Compound; Case; Functional; Remark; Result
α-cristobalite SiO2(101) with 4.9 single silanols per nm²; etch step (*NH)SiF3 + HF(g) → *NH2 + SiF4(g) (HF breaking the last Si-N back bond), 1.63 nm² cell; HSE06-D3(BJ)//r2SCAN+rVV10 with a ωB97M-V cluster correction; "not checked against measurements; the reference surface relaxed to a lower form"; "reactant adsorption energy (negative if bound) -0.57 eV; ΔE (separated reactants → separated products) -0.34 eV; E(adsorbed products) − E(separated reactants) -0.70 eV; desorption energy of the gas-phase product 0.35 eV"
wet-etch step in which F⁻, with NH4⁺ present, breaks the Si-Si bond of SiHF-Si on an edge of a ten-atom silicon cluster terminated by H (cluster model of the (100) Si face), in aqueous solution; 3 further explicit waters, etchant at 1 mol/L, its parts already together, associative path; ωB97M-V/SMD//B3LYP-D4; "this method missed its lab check; no saddle was found, so a constrained structure stands in for it"; Gibbs energy of activation Δ‡G for TS1 measured from the isolated reactants (formation of the Si-F bond, 25 °C) 28.2 kJ/mol
amorphous oxide of In and Zn in the atomic ratio 1:2; "O atom (neighbours Zn at 2.02 Å (which has 4 O), Zn at 2.06 Å (4 O), Zn at 2.08 Å (4 O), In at 2.13 Å (5 O); 2.32 Å from the defect) at an O vacancy (charge +2; the missing O was bonded to 3 In and 2 Zn; nearest metals Zn at 2.2 Å, In at 2.4 Å, In at 2.4 Å, Zn at 2.4 Å and In at 2.6 Å), 1 eV broadening, energy scale calibrated to ZnO's measured peak"; r2SCAN with half a core hole; "not checked against measurements; a learned potential made the glass"; "O K-edge absorption cross section at the 1st of 3 peaks 1.33 Mb; absolute height of the 2nd of 3 peaks in the oxygen K-edge absorption spectrum 0.79 Mb; σ_abs at the 3rd of 3 O K-edge peaks 0.64 Mb"
m-hafnium oxide; Lu_Hf-S_O pair, charge +1, on the O site with 3 Hf at 2.04 to 2.14 Å, atom: S with 1 O at 1.72 Å, 3 Hf at 2.51 to 2.67 Å and 1 Lu at 2.69 Å, part of the defect; PBEsol ΔSCF on r2SCAN geometries; such values missed their lab check, which had only other elements; S 2p core-level binding energy shift relative to substitutional S on the O site in charge state 0 2.70 eV